Computed values

crystalline Ru3Al on amorphous ZrO2 with 4.5 O/nm² between them | DFT (r2SCAN) (remark: a learned potential made the glass) | work function of the parted electrode 5.411 eV | unrelaxed work of separation 2.341 J/m²
CoMo–a-ZrO2 interface | DFT (r2SCAN) (remark: a learned potential made the glass) | work function of the parted electrode 4.201 eV | unrelaxed work of separation 2.622 J/m²
Ba3Ti–a-HfO2 interface | DFT (r2SCAN) (remark: a learned potential made the glass) | work function of the parted electrode 2.402 eV
Mn3Ir–a-HfO2 interface | DFT (r2SCAN) (remark: a learned potential made the glass) | work function of the parted electrode 4.405 eV | unrelaxed work of separation 2.542 J/m²